{"compound": "(2×1)-reconstructed Si0.5Ge0.5(100) surface with every dimer atom capped by a single Cl, after adsorbing 0.8 × 10¹⁴ O atoms/cm²", "system": "A = 1.23 nm² per surface cell", "method": "r²SCAN+rVV10", "remark": "a rebuilt layer, which a real surface needn't reach; from a provisional projection; one random arrangement of the alloy", "avg. ICOHP of intact Si–Ge/Si–Si back bonds, before modification, surface Si binding 1 added O [eV]": -5.25, "modified-surface average ICOHP of uncleaved back bonds to germanium and silicon, for surface silicon bound to 1 of the introduced oxygen atoms [eV]": -5.40}